Calculated properties

crystal	symmetry	system	method	result
monoclinic In₅AlN₆	Cm	+0.75% uniaxial strain along [100]	PET-OMAD-S (machine-learned potential)	strain energy 0.409 meV atom⁻¹; σ (uniaxial, tension positive) 1.204 GPa
orthorhombic NbWTi₂O₈	Imm2	+2% uniaxial strain along [010]	PET-MAD-S 1.6 (machine-learned potential)	strain energy 5.593 meV atom⁻¹; σ (uniaxial, tension positive) 8.056 GPa
monoclinic GaAl₃P₃As	Cm	+2% biaxial strain in the (001) plane, other dimensions held	GFN1-xTB (tight binding)	strain energy 7.996 meV atom⁻¹; half-trace of the in-plane stress tensor (compression negative) 2.823 GPa
rhombohedral NaBa₃BiO₆	R3̄c	+1% uniaxial strain along [1-100]	LDA	strain energy 0.500 meV atom⁻¹; σ (uniaxial, tension positive) 1.113 GPa
tetragonal Ga₂S₂Te	I4₁md	+2.4% biaxial strain in the (001) plane, other dimensions held	PET-OMat-S+D3(BJ) (machine-learned potential)	strain energy 6.063 meV atom⁻¹; half-trace of the in-plane stress tensor (compression negative) 1.492 GPa
cuprite Cu₂O	-	-1.5% uniaxial strain along [111]	PBEsol	strain energy 0.170 meV atom⁻¹; σ (uniaxial, tension positive) -0.218 GPa
rhombohedral Li₂Co₃TaO₈	R3̄m	+2% uniaxial strain along [0001], other dimensions held	PET-MAD-S 1.6 (machine-learned potential)	strain energy 3.157 meV atom⁻¹; σ (uniaxial, tension positive) 5.175 GPa
trigonal MgNi₂O₃	P3̄m1	-2% biaxial strain in the (0001) plane	rigid-ion Morse (force field)	strain energy 9.133 meV atom⁻¹; half-trace of the in-plane stress tensor (compression negative) -8.126 GPa
trigonal Al₂AsSb	P3m1	-3% biaxial strain in the (0001) plane	PBEsol	strain energy 20.51 meV atom⁻¹; half-trace of the in-plane stress tensor (compression negative) -4.402 GPa
antiperovskite La₃InN	-	-1% biaxial strain in the (001) plane	MACE-MPA-0 (machine-learned potential)	strain energy 1.966 meV atom⁻¹; half-trace of the in-plane stress tensor (compression negative) -1.194 GPa
CuPt-ordered GaAlAs₂	-	-1% biaxial strain in the (0001) plane	PW91	strain energy 2.344 meV atom⁻¹; half-trace of the in-plane stress tensor (compression negative) -1.558 GPa
tetragonal Hf₄ZnSi	I422	-2% uniaxial strain along [110]	PET-OMAD-S (machine-learned potential)	strain energy 3.127 meV atom⁻¹; σ (uniaxial, tension positive) -2.727 GPa